Computed values

Compound  System  Functional  Remark  Change in the vacuum energy level from the adsorbate-free to the adsorbate-covered surface [eV]
amorphous SiO2 after drying, with 1.4 free OH/nm² and exposed, strained Si centers  intact adsorbed pyridine, coverage 0.69 per nm²  r2SCAN on r2SCAN+rVV10 geometries  one small patch, and a learned potential made the glass; the surface is metastable, as it has a lower form  -1.41